- reactant complex of the gas-phase reaction MoCp2 + HOSiH2OSiH2OH → MoH(OSiH2OSiH2OH)Cp2, triplet; second reactant: a molecular model of a pair of neighbouring silanols; surface modeled: silica: PW6B95-D3(BJ)//ωB97X-D3(BJ) (remark: not checked against measurements) enthalpy minus the summed enthalpies of the isolated reactants, all at 298 K -47.9 kJ/mol
- GaN [No. 186], cubic stacking band of 4 layers on (0001), both interfaces combined: PBEsol on r²SCAN geometries change in electron potential energy across the fault in the direction of the cation face -0.356 eV
- pristine NiAl (110) facet, Cl atom (bonded to Al and Ni of the surface) of reacted WCl6 (split into Cl4W (on Al and Ni) and 2 × Cl (on Al and Ni)), areal coverage of 1.08 per square nanometer: r²SCAN ΔSCF on r²SCAN+rVV10 geometries (remark: its lab check passed, but had no case like this; other products may be lower) Cl 2p3/2 core-level binding energy (CLBE, Fermi-level reference, aligned to one measured peak) 198.61 eV
- electron-induced heterolytic cleavage TeOCl → TeO⁺ + Cl⁻ in the gas phase: B2GP-PLYP-D3(BJ)//ωB97X-D3(BJ) (remark: not checked against measurements) thermochemical reaction threshold ΔE(0 K) 8.04 eV
- bare ruthenium(0001), reaction HfCp(NMe2)3 → Hf(C5H5)(NMe2)2* + NMe2* (HfCp(NMe2)3 = (cyclopentadienyl)tris(dimethylamido)hafnium), A = 1.01 nm² per cell: rev-vdW-DF2//r²SCAN+rVV10 (remark: not checked against measurements) ΔE, separated reactants → adsorbed products -2.09 eV
- a-InGaZnO (In:Ga:Zn = 1:3:2), Ga atom (bonded to 4 O; 3.83 Å from the defect) at interstitial H (charge -1; as H on metal; nearest metals Ga at 1.6 Å, Ga at 2.5 Å, Zn at 2.8 Å, Zn at 2.9 Å and Zn at 3.4 Å): LAK on r²SCAN geometries (remark: such values missed their lab check; a learned potential made the glass; usually not the lowest form at this charge; includes a lasting rearrangement of the glass) nuclear quadrupole coupling constant C_Q of ⁷¹Ga -12.1 MHz
- bulk CsCl-type RuAl, cell fully optimized at zero pressure: r²SCAN+rVV10 (remark: not checked against measurements) lattice constant a 2.981 Å
- TaN [No. 187], WC prototype, tensile loading in the [0001] direction at fixed hydrostatic pressure P = 8 GPa, other stresses relaxed, stress and strain referenced to equilibrium at P: r2SCAN meta-GGA (remark: past the first instability in r2SCAN) Ta-N bond length (most elongated bond of this type) under a tensile strain of 32.5% 2.510 Å, Ta-N bond length (most elongated bond of this type) under a tensile strain of 35% 2.536 Å, Ta-N bond length (most elongated bond of this type) under a tensile strain of 37.5% 2.559 Å
- 4H-SiC, N interstitial defect (N_i), spin-polarized, total moment 1 μB at charge state 0 and 0 μB at charge state -1, not the lowest-energy structure but a metastable one at charge state -1: HISS + one-dimensional multiphonon theory with HSE06 coupling (remark: such values missed their lab check badly, and real capture can be far faster) electron trapping cross-section at 300 K, direct multiphonon mechanism, trap charge 0 before capture 1.3e-14 cm²
- wurtzite GaN with B on 16.7% of the cation sites, (0001) film at -2% biaxial strain, one quasi-random Ga40B8N48 cell: r²SCAN+rVV10 average Z*_Born(Ga) for directions perpendicular to c 2.59 e, mean c-axis Born effective charge of Ga 2.75 e, average Z*_Born(B) for directions perpendicular to c 2.37 e, mean c-axis Born effective charge of B 2.47 e, average Z*_Born(N) for directions perpendicular to c -2.55 e, mean c-axis Born effective charge of N -2.70 e
- amorphous Si2N2O surface terminated with 1.7 NH2, 3.4 OH and 3.4 NH groups per nm², BCl3 adsorbed, A = 1.18 nm² per cell: transition-state theory on rev-vdW-DF2//r²SCAN+rVV10 (remark: not checked against measurements; includes a surface proton's move; one patch of a glass that a learned potential made; the slab has a lower form) Ea(molecular desorption, 250 °C) in the Arrhenius rate law 1.34 eV, log10 of the rate constant for non-dissociative desorption in s⁻¹ at 150 °C 1.9, log10 of the rate constant for non-dissociative desorption in s⁻¹ at 250 °C 4.9, log10 of the rate constant for non-dissociative desorption in s⁻¹ at 350 °C 7.0, log10 of the rate constant for non-dissociative desorption in s⁻¹ at 450 °C 8.5
- bare tungsten(110), reaction Hf(NMe2)4 → C8H23HfN4* + H* (by C-H scission; Hf(NMe2)4 = tetrakis(dimethylamido)hafnium) at a full inhibitor layer of diethyl sulfide (bound by Et2S → C2H5S* + C2H5*; 2.7 per nm²), less one molecule per cell,, A = 1.48 nm² per cell: r²SCAN+rVV10 (remark: not checked against measurements; the inhibitors move aside, over an unknown barrier) ΔE, separated reactants → adsorbed products -1.25 eV